Computed values

RPBE//r²SCAN+rVV10 run on bare Pt(111), etch step HBr(g) → Br (on 3 Pt) + H (on 1 Pt) (HBr breaking its H-Br bond), 1.07 nm² cell (remark: not checked against measurements; its electronic state is in doubt) finished: reaction energy (from the separated reactants to the product) = -0.68 eV
r²SCAN run on rutile germanium oxide, sulfur atom occupying an oxygen lattice site, uncharged finished: distance from S to Ge (the 3 nearest Ge) = 2.13 Å, stretching force constant between S and Ge (the 3 nearest Ge) = 16.8 eV/Å²
PBEsol ΔSCF on r²SCAN+rVV10 geometries run on O-terminated TiN(111) (1 ML of O on the sites of the next N layer, with H on one third of the O atoms), C atom (bonded to 2 H, C and Al; one of 3 alike) of intact adsorbed AlEt3, areal coverage of 1.08 per square nanometer (remark: not checked against measurements; an idealized termination; the hole is probably overscreened in this small cell) finished: core-level C 1s binding-energy shift (relative to C bonded to 2 H, C and Al in gaseous AlEt3, after adding the adsorbate-free surface's work function) = -2.19 eV
HSE06 run on hafnon (hafnium orthosilicate), vacant silicon site, most favourable atomic arrangement for each defect charge (remark: a doubtful state; an unsure charge correction; not checked against measurements) finished: relaxation volume (charge -4, Fermi level at the valence band top) = 7.2 Å³, relaxation volume (charge -4, Fermi level at the conduction band bottom) = -8.6 Å³
B2GP-PLYP-D3(BJ)//ωB97X-D3(BJ) run on e + Ru(PH3) → PH3+ + Ru- + e (ion-pair production, gas phase) (remark: not checked against measurements; a species has a lower, rearranged form; an atom's spin-orbit lowering may be too small) finished: thermochemical threshold energy at 0 K = 10.07 eV
r²SCAN run on elemental silicon in Fd-3m, ordered alloy with carbon at a site fraction x = 1/8 on the silicon sublattice, neutral Si7C supercell, space group P-43m, uniaxial tension along [111], all other stress components relaxed (remark: on a coarse k-mesh that may miss the band edges) finished: band gap (from the highest filled to the lowest empty level, so zero if the guest adds carriers, at r2SCAN's highest stress) = 0.00 eV
r²SCAN+rVV10//rev-vdW-DF2 run on reaction Al(N(CH3)2)(CH3)2* → Al(CH3)2* + N(CH3)2* on Mo(321) (remark: this method puts whole depositions too far uphill) finished: reaction energy (each species adsorbed separately) = -0.65 eV
B2GP-PLYP-D3(BJ)//ωB97X-D3(BJ) run on dissociative electron attachment to gas-phase VO(OH) yielding O⁻ and V(OH) (remark: not checked against measurements) finished: thermochemical threshold energy at 0 K = 5.28 eV
RPBE on r²SCAN geometries run on osmium in P63/mmc, glide on (0001) with slip vector 1/3[1-100], compressed by 3% perpendicular to the plane, with the work term for that constant stress included (remark: not checked against measurements) finished: unstable stacking fault energy (relaxed only along the normal) = 1566 mJ/m², fault energy after the whole slip (relaxed only along the normal) = 950 mJ/m²
ωB97M-V//ωB97X-D3(BJ) run on the gas-phase dissociative ionization e⁻ + MoCl2(CO)3 → MoCl(CO)3⁺ + Cl + 2 e⁻ (remark: not checked against measurements; a ground state's spin is unsure) finished: thermochemical threshold energy at 0 K = 11.21 eV
PBEsol ΔSCF on r²SCAN+rVV10 geometries run on clean (001)-oriented monoclinic HfO2 surface, C atom (bonded to 2 H, C and S) of intact adsorbed EtSH, areal coverage of 0.95 per square nanometer (remark: not checked against measurements; the surface is metastable, as it has a lower form; at best metastable, as a reacted form is lower) finished: core-level C 1s binding-energy shift (relative to C bonded to 2 H, C and S in gaseous EtSH) = -0.61 eV
r²SCAN-D4//ωB97X-D3(BJ) run on the gas-phase reaction Al(CH3CH(CH3)O)(CH3)2 + SiH(OSiH3)3 → Al(Si(OSiH3)3)(CH3)2 + CH3CH(CH3)OH, second reactant: a molecular model of a hydride; surface modeled: silica (remark: not checked against measurements; another of the model's groups binds in the highest saddle, which may lie too low) finished: transition-state enthalpy at 298 K (relative to the separated reactants, singlet path, step 2 of 2) = 110.8 kJ/mol
r²SCAN+rVV10 run on Al substituting for Hf paired with an O vacancy at the 180° domain wall on (010) in polar orthorhombic (Pca2₁) HfO2, tetragonal mode preserved across the wall, polar layers in registry, q = +1, defect pair at (0, 0, 0) and (-0.25, -0.25, 0.25) in the nonpolar parent cell, 3-fold coordinated O site, one pair per 53 Å² of wall (remark: not checked against measurements; uncorrected for its images' field, which can attract the wall) finished: size of its energy difference between the two domains = 0.056 eV
r²SCAN run on amorphous In-Zn oxide (In:Zn = 1:5), O atom (bonded to 1 In and 3 Zn; 3.13 Å from the defect) at interstitial H (charge -1; as H on metal; nearest metals Zn at 1.7 Å, Zn at 1.7 Å, In at 2.7 Å, In at 3.0 Å and Zn at 3.0 Å) (remark: not checked against measurements; a learned potential made the glass; usually not the lowest form at this charge; without the cell's charged background, about 0.2 eV higher per unit of positive charge; with the core hole its sign may differ) finished: initial-state O 1s binding-energy shift (relative to its element's mean in the defect-free film) = 0.14 eV, initial-state O 1s binding-energy shift (relative to the same atom without the defect) = 0.00 eV
PBEsol run on α-cristobalite SiO2(101) with 4.9 single silanols per nm², band of the O-H stretch of hydrogen-bonded OH bonded to Si (one mode per cell) at the reacting site after the step O-H* + InMe3 → O-InMe2* + CH4, 1.6 nm² cell (remark: not checked against measurements; the product may have lower forms) finished: infrared intensity (per cell, field normal to the surface) = 8.1 km/mol
r²SCAN+rVV10 run on bare ruthenium(0001), reaction Mo(MeCp)(CO)2(NO) → Mo(MeCp)(CO)(NO)* + CO* (Mo(MeCp)(CO)2(NO) = dicarbonyl(methylcyclopentadienyl)(nitrosyl)molybdenum), 1.01 nm² surface unit cell (remark: a structure isn't fully relaxed) finished: Bader charge of the reacting Ru atom at the transition state = 0.02 e, Bader charge of the reacting Mo atom at the transition state = 1.41 e, Bader charge of the reacting C atom at the transition state = 0.69 e
HSE06 run on Si dangling bond (three O back bonds) near the interface of SiO2 with the polar faces of 4H-SiC, 4.6 Å into the amorphous SiO2 from interface 1, the Si face, (0001), of 4H-SiC against SiO2, total charge 0, reaction: Si-H + H′2 → Si-H′ + HH′ (remark: one path at one site in one model; this method missed its lab check) finished: energy of the initial state relative to the neutral passivated site alone and H2 in the gas = 0.05 eV, energy of the transition state relative to the neutral passivated site alone and H2 in the gas = 2.90 eV, energy of the final state relative to the neutral passivated site alone and H2 in the gas = 0.07 eV
harmonic transition-state theory on rev-vdW-DF2 run on Ru(CH3)Cl3* dissociation to RuCl3* + CH3* on RuAl(100)-Al (remark: this method missed its lab check on barriers; further bonds break past the saddle) finished: log10 of the forward rate constant in s⁻¹ (200 °C) = 1.2, log10 of the forward rate constant in s⁻¹ (300 °C) = 3.2, log10 of the forward rate constant in s⁻¹ (400 °C) = 4.6
r²SCAN run on am-InGaZnO4, In atom (neighbours O at 2.08, 2.09, 2.13, 2.26 and 2.27 Å; nearest metal Zn at 3.10 Å; 2.35 Å from the defect) at an O vacancy (charge +1; the missing O was bonded to 3 In and 1 Zn; nearest metals In at 2.1 Å, In at 2.3 Å, In at 2.4 Å, Zn at 2.4 Å and Zn at 3.0 Å) (remark: not checked against measurements; a learned potential made the glass; it may ionize in a larger cell; this method's Ga and In couplings were 30 to 70% too small in two measured radicals; the isotropic part lacks core polarization; this form is never the stable one in HSE06) finished: isotropic ¹¹⁵In hyperfine coupling = 360 MHz, principal ¹¹⁵In hyperfine value (smallest in size) = 355 MHz, principal ¹¹⁵In hyperfine value (middle in size) = 356 MHz, principal ¹¹⁵In hyperfine value (largest in size) = 370 MHz
transition-state theory on ωB97M-V//r²SCAN+rVV10 run on amorphous Al2O3 with 7.2 OH/nm², reaction [CH3S]* + Mo(CO)6 → [CH3S]Mo(CO)5* + CO at a full inhibitor layer of methanethiol (bound by MeSH + OH* → CH3S* + H2O; 4.5 per nm²), less one molecule per cell,, 10 Pa gas pressure, 1.11 nm² cell (remark: not checked against measurements; an unconfirmed saddle; one patch of a glass that a learned potential made; the slab has a lower form; with estimated vibrations) finished: log10 of the net rate per site in s⁻¹, ignoring competing reactions (150 °C) = -4.7, log10 of the net rate per site in s⁻¹, ignoring competing reactions (250 °C) = -3.8, log10 of the net rate per site in s⁻¹, ignoring competing reactions (350 °C) = -3.3
LAK on r²SCAN geometries run on amorphous In-Ga-Zn oxide (In:Ga:Zn = 2:1:3), Zn atom (neighbours O at 1.85, 1.93 and 1.99 Å; nearest metal Zn at 2.96 Å; 1.96 Å from the defect) at an O vacancy (charge +1; the missing O was bonded to 1 Ga and 2 Zn; nearest metals Ga at 1.7 Å, Zn at 2.0 Å, Zn at 2.1 Å, Zn at 3.0 Å and Ga at 3.5 Å) (remark: not checked against measurements; a learned potential made the glass; the isotropic part lacks core polarization; this form is never the stable one in HSE06) finished: isotropic ⁶⁷Zn hyperfine coupling = 29.5 MHz, principal ⁶⁷Zn hyperfine value (smallest in size) = 24.2 MHz, principal ⁶⁷Zn hyperfine value (middle in size) = 26.7 MHz, principal ⁶⁷Zn hyperfine value (largest in size) = 37.6 MHz
PBEsol on r²SCAN+rVV10 geometries run on wurtzite GaN with Ti replacing Ga at the 180° domain wall on (10-10), inversion boundary IDB* with zigzag structure, defect with q = +1, periodic wall area 99 Å² per defect, wall moved without bending (remark: not checked against measurements) finished: barrier for the same area of wall without the defect = 3.305 eV
HSE06 on r²SCAN geometries run on a-InGaZnO (In:Ga:Zn = 5:1:3), O atom (bonded to 4 In; 3.70 Å from the defect) at interstitial H (charge -1; as H on metal; nearest metals In at 2.0 Å, In at 2.0 Å, Zn at 2.4 Å, Zn at 2.8 Å and In at 3.6 Å) (remark: such values missed their lab check; a learned potential made the glass; usually not the lowest form at this charge) finished: quadrupole coupling C_Q of ¹⁷O = 2.73 MHz
r²SCAN-D4//ωB97X-D3(BJ) run on gas-phase protolysis Rh(cod)Cp + N2H4 → Rh(NH2NH)(cod) + CpH, cod: 1,5-cyclooctadiene (remark: the same calculation in ωB97M-V missed its lab check on transition metals' reaction enthalpies) finished: reaction enthalpy at 298 K = 115.7 kJ/mol
TASK run on oxygen vacancy near the a-SiO2/a-InGaZnO4 interface, 0.8 Å from interface 1 on the amorphous InGaZnO4 side (remark: one site in one model; a metastable level in HSE06; the glass itself may hold the carrier; the same calculation in HSE06 missed its lab check) finished: transition level above valence band of amorphous InGaZnO4 (+1/0) = 1.60 eV
r²SCAN+rVV10//rev-vdW-DF2 run on *N2H4 → *NH2NH + *H over Rh(111) (remark: not checked against measurements; the slab's lower magnetic state isn't used) finished: reaction energy (each species adsorbed separately) = -0.50 eV
RPBE ΔSCF on r²SCAN+rVV10 geometries run on clean (0001) surface of cobalt, O atom (bonded to H and C, and to Co of the surface) of intact adsorbed EtOH, areal coverage of 1.19 per square nanometer (remark: not checked against measurements) finished: core-level O 1s binding-energy shift (relative to O bonded to H and C in gaseous EtOH, after adding the adsorbate-free surface's work function) = -0.87 eV
r²SCAN run on a-InGaZnO (In:Ga:Zn = 1:4:1), Ga atom (bonded to 4 O; 3.54 Å from the defect) at an O vacancy holding one H (charge -1; as H on metal; the missing O was bonded to 3 Ga; nearest metals Ga at 1.5 Å, Ga at 1.6 Å, Ga at 2.1 Å, Ga at 2.7 Å and Ga at 3.4 Å) (remark: such values missed their lab check; a learned potential made the glass; metals trap two of the electrons, and in HSE06 such forms are almost never as stable as charge +1) finished: quadrupole coupling C_Q of ⁷¹Ga = 16.9 MHz, field-gradient asymmetry η = 0.61
r²SCAN run on zinc-blende GaP in F-43m, Cl migration by the interstitial mechanism, path: the lowest for long-range travel, charge +1 (remark: a rival form or path lies close; not checked against measurements) finished: migration volume (positive if pressure raises the barrier) = 3.2 Å³, slope of the migration barrier with tensile biaxial strain in the (001) plane (minimum over orientations) = -46 meV/%, slope of the migration barrier with tensile biaxial strain in the (001) plane (maximum over orientations) = 32 meV/%, slope of the migration barrier with tensile strain under uniaxial stress along [110] (minimum over orientations) = -33 meV/%, slope of the migration barrier with tensile strain under uniaxial stress along [110] (maximum over orientations) = 64 meV/%
r²SCAN + spin-orbit coupling run on MAX-phase Mo2GaC, crystal structure from r2SCAN finished: ballistic conductance per area (across the (0001) plane) = 0.518 ×10¹⁵ S/m², ballistic conductance per area (across the (10-10) plane) = 0.898 ×10¹⁵ S/m², ballistic conductance per area (across the (11-20) plane) = 0.900 ×10¹⁵ S/m², ballistic conductance per area (across the (10-11) plane) = 0.889 ×10¹⁵ S/m²
PBEsol run on Al0.67Sc0.33N in the wurtzite structure with 2.08% C and 2.08% O anion substitution, 0 GPa, Al32Sc16CN46O quasirandom supercell, single configuration, one polar domain (remark: not checked against measurements) finished: piezoelectric constant e33 = 2.71 C/m², piezoelectric constant e31 = -0.78 C/m², piezoelectric constant e15 = -0.25 C/m², piezoelectric constant e31,f of a clamped film = -2.69 C/m²
HSE06 on r²SCAN+rVV10 geometries run on monoclinic (P21/c) HfO2 with La on 6.25% of the cation sites and Ta on 6.25% of the cation sites, stress-free, one quasi-random Hf28La2Ta2O64 cell (remark: not checked against measurements) finished: highest filled level relative to the polar Pca21 phase's (aligned at the anions) = 0.01 eV, lowest empty level relative to the polar Pca21 phase's (aligned at the anions) = -0.08 eV